Simulation summary

According to r2SCAN+U, MnTiO4 (P21/c) has a 44 component of the elastic stiffness tensor in Voigt notation of 168 GPa, a 55 component of the elastic stiffness tensor in Voigt notation of 120 GPa, a 66 component of the elastic stiffness tensor in Voigt notation of 209 GPa, a 15 component of the elastic stiffness tensor in Voigt notation of 55.0 GPa, a 25 component of the elastic stiffness tensor in Voigt notation of -18.7 GPa and a 35 component of the elastic stiffness tensor in Voigt notation of 33.3 GPa.
At the r2SCAN+U level, rhombohedral ScNi2SbO6 (R3, #146) shows a 15 component of the elastic stiffness tensor in Voigt notation of -4.2 GPa.
At the r²SCAN level, monoclinic La4PNS2 (P2/m, #10) shows a 44 component of the elastic stiffness tensor in Voigt notation of 63.0 GPa, a 55 component of the elastic stiffness tensor in Voigt notation of 63.4 GPa, a 66 component of the elastic stiffness tensor in Voigt notation of 50.4 GPa, a 15 component of the elastic stiffness tensor in Voigt notation of -19.8 GPa, a 25 component of the elastic stiffness tensor in Voigt notation of 19.7 GPa and a 35 component of the elastic stiffness tensor in Voigt notation of 0.5 GPa.
According to r²SCAN, orthorhombic Ta2Pt3Se8 (tantalum platinum selenide) (Pbam, #55) has a 11 component of the elastic stiffness tensor in Voigt notation of 36.2 GPa, a 12 component of the elastic stiffness tensor in Voigt notation of 15.0 GPa, a 13 component of the elastic stiffness tensor in Voigt notation of 10.2 GPa, a 22 component of the elastic stiffness tensor in Voigt notation of 54.7 GPa, a 23 component of the elastic stiffness tensor in Voigt notation of 13.9 GPa and a 33 component of the elastic stiffness tensor in Voigt notation of 139 GPa.
According to r²SCAN, tetragonal SnScO2F (P4mm, #99) has a 11 component of the elastic stiffness tensor in Voigt notation of 148 GPa, a 12 component of the elastic stiffness tensor in Voigt notation of 67.3 GPa, a 13 component of the elastic stiffness tensor in Voigt notation of 48.3 GPa, a 33 component of the elastic stiffness tensor in Voigt notation of 38.6 GPa, a 44 component of the elastic stiffness tensor in Voigt notation of 22.2 GPa and a 66 component of the elastic stiffness tensor in Voigt notation of 93.1 GPa.
At the r2SCAN+rVV10 level, Pd5AlI2 (I4/mmm) shows a 11 component of the elastic stiffness tensor in Voigt notation of 89.9 GPa, a 12 component of the elastic stiffness tensor in Voigt notation of 23.4 GPa, a 13 component of the elastic stiffness tensor in Voigt notation of 27.1 GPa, a 33 component of the elastic stiffness tensor in Voigt notation of 45.0 GPa, a 44 component of the elastic stiffness tensor in Voigt notation of 26.7 GPa and a 66 component of the elastic stiffness tensor in Voigt notation of 36.9 GPa.
According to r²SCAN, rhombohedral intermetallic Co3Ni2 (R-3m, #166) has a 11 component of the elastic stiffness tensor in Voigt notation of 413 GPa, a 12 component of the elastic stiffness tensor in Voigt notation of 155 GPa, a 13 component of the elastic stiffness tensor in Voigt notation of 114 GPa, a 33 component of the elastic stiffness tensor in Voigt notation of 423 GPa, a 44 component of the elastic stiffness tensor in Voigt notation of 85.8 GPa and a 14 component of the elastic stiffness tensor in Voigt notation of -42.6 GPa.
At the r²SCAN level, trigonal Y3NS2 (P-3m1, #164) shows a 11 component of the elastic stiffness tensor in Voigt notation of 204 GPa, a 12 component of the elastic stiffness tensor in Voigt notation of 63.5 GPa, a 13 component of the elastic stiffness tensor in Voigt notation of 80.7 GPa, a 33 component of the elastic stiffness tensor in Voigt notation of 181 GPa, a 44 component of the elastic stiffness tensor in Voigt notation of 93.0 GPa and a 14 component of the elastic stiffness tensor in Voigt notation of 22.3 GPa.
According to r2SCAN+U, monoclinic BaFeP2O8 (C2/m, #12) has a 44 component of the elastic stiffness tensor in Voigt notation of 31.7 GPa, a 55 component of the elastic stiffness tensor in Voigt notation of 33.5 GPa, a 66 component of the elastic stiffness tensor in Voigt notation of 38.4 GPa, a 15 component of the elastic stiffness tensor in Voigt notation of -24.0 GPa, a 25 component of the elastic stiffness tensor in Voigt notation of -8.8 GPa and a 35 component of the elastic stiffness tensor in Voigt notation of -11.1 GPa.
According to r2SCAN+U+rVV10, orthorhombic C4H6MnO6 (P212121, #19) has a 44 component of the elastic stiffness tensor in Voigt notation of 12.3 GPa, a 55 component of the elastic stiffness tensor in Voigt notation of 11.0 GPa and a 66 component of the elastic stiffness tensor in Voigt notation of 20.0 GPa.
According to r²SCAN, K2Pb2Ge2O7 (P-3) has a 15 component of the elastic stiffness tensor in Voigt notation of 0.9 GPa.
According to r²SCAN, triclinic Cu2PO4 (P-1, #2) has a 11 component of the elastic stiffness tensor in Voigt notation of 274 GPa, a 12 component of the elastic stiffness tensor in Voigt notation of 67.5 GPa, a 13 component of the elastic stiffness tensor in Voigt notation of 43.5 GPa, a 22 component of the elastic stiffness tensor in Voigt notation of 132 GPa, a 23 component of the elastic stiffness tensor in Voigt notation of 49.1 GPa and a 33 component of the elastic stiffness tensor in Voigt notation of 123 GPa.
According to r²SCAN, orthorhombic Ba2CaCrN4 (barium calcium chromium nitride) (Pmmn, #59) (remark: elastically unstable) has a 44 component of the elastic stiffness tensor in Voigt notation of -44.7 GPa, a 55 component of the elastic stiffness tensor in Voigt notation of 16.9 GPa and a 66 component of the elastic stiffness tensor in Voigt notation of 49.1 GPa.
According to r2SCAN+rVV10, monoclinic Ba12P5N2 (C2/m, #12) has a 44 component of the elastic stiffness tensor in Voigt notation of 3.3 GPa, a 55 component of the elastic stiffness tensor in Voigt notation of 15.0 GPa, a 66 component of the elastic stiffness tensor in Voigt notation of 9.3 GPa, a 15 component of the elastic stiffness tensor in Voigt notation of -2.2 GPa, a 25 component of the elastic stiffness tensor in Voigt notation of 0.8 GPa and a 35 component of the elastic stiffness tensor in Voigt notation of 2.9 GPa.
At the r2SCAN+rVV10 level, trigonal AlGaTeS (P3m1, #156) shows a 11 component of the elastic stiffness tensor in Voigt notation of 96.9 GPa, a 12 component of the elastic stiffness tensor in Voigt notation of 25.2 GPa, a 13 component of the elastic stiffness tensor in Voigt notation of 10.9 GPa, a 33 component of the elastic stiffness tensor in Voigt notation of 27.0 GPa, a 44 component of the elastic stiffness tensor in Voigt notation of 7.7 GPa and a 14 component of the elastic stiffness tensor in Voigt notation of 4.5 GPa.
According to r2SCAN+U, monoclinic Ba2Ni3O8 (barium nickel oxide) (C2/m, #12) has a 44 component of the elastic stiffness tensor in Voigt notation of 58.5 GPa, a 55 component of the elastic stiffness tensor in Voigt notation of 64.7 GPa, a 66 component of the elastic stiffness tensor in Voigt notation of 13.1 GPa, a 15 component of the elastic stiffness tensor in Voigt notation of 11.0 GPa, a 25 component of the elastic stiffness tensor in Voigt notation of 4.1 GPa and a 35 component of the elastic stiffness tensor in Voigt notation of -1.5 GPa.
According to r2SCAN+rVV10, monoclinic C6H11NO (C2/c, #15) has a 44 component of the elastic stiffness tensor in Voigt notation of 1.9 GPa, a 55 component of the elastic stiffness tensor in Voigt notation of 6.2 GPa, a 66 component of the elastic stiffness tensor in Voigt notation of 4.5 GPa, a 15 component of the elastic stiffness tensor in Voigt notation of -3.1 GPa, a 25 component of the elastic stiffness tensor in Voigt notation of 1.6 GPa and a 35 component of the elastic stiffness tensor in Voigt notation of 0.0 GPa.
According to r²SCAN, monoclinic intermetallic CaNi3ZnAl (P2/m, #10) has a 11 component of the elastic stiffness tensor in Voigt notation of 189 GPa, a 12 component of the elastic stiffness tensor in Voigt notation of 89.4 GPa, a 13 component of the elastic stiffness tensor in Voigt notation of 60.3 GPa, a 22 component of the elastic stiffness tensor in Voigt notation of 224 GPa, a 23 component of the elastic stiffness tensor in Voigt notation of 74.2 GPa and a 33 component of the elastic stiffness tensor in Voigt notation of 168 GPa.
According to r²SCAN, Rb6Te2O9 (C2/c) has a 46 component of the elastic stiffness tensor in Voigt notation of 2.2 GPa.
According to r²SCAN, monoclinic intermetallic RhPt2Bi4 (C2/m, #12) has a 46 component of the elastic stiffness tensor in Voigt notation of 12.3 GPa.
According to r²SCAN, cubic intermetallic V6FeCo (Pm-3, #200) has a 11 component of the elastic stiffness tensor in Voigt notation of 407 GPa, a 12 component of the elastic stiffness tensor in Voigt notation of 104 GPa and a 44 component of the elastic stiffness tensor in Voigt notation of 88.3 GPa.
At the r2SCAN+U level, monoclinic BaCo2P2O8 (P21/c, #14) shows a 46 component of the elastic stiffness tensor in Voigt notation of -12.3 GPa.
According to r²SCAN, rhombohedral Y8AsP3Se4 (R-3m, #166) has a 11 component of the elastic stiffness tensor in Voigt notation of 157 GPa, a 12 component of the elastic stiffness tensor in Voigt notation of 41.7 GPa, a 13 component of the elastic stiffness tensor in Voigt notation of 55.8 GPa, a 33 component of the elastic stiffness tensor in Voigt notation of 134 GPa, a 44 component of the elastic stiffness tensor in Voigt notation of 69.6 GPa and a 14 component of the elastic stiffness tensor in Voigt notation of -21.1 GPa.
According to r²SCAN, triclinic Li4P4O8N4H4·4H2O (P-1, #2) has a 11 component of the elastic stiffness tensor in Voigt notation of 60.4 GPa, a 12 component of the elastic stiffness tensor in Voigt notation of 21.4 GPa, a 13 component of the elastic stiffness tensor in Voigt notation of 20.5 GPa, a 22 component of the elastic stiffness tensor in Voigt notation of 85.6 GPa, a 23 component of the elastic stiffness tensor in Voigt notation of 22.4 GPa and a 33 component of the elastic stiffness tensor in Voigt notation of 58.3 GPa.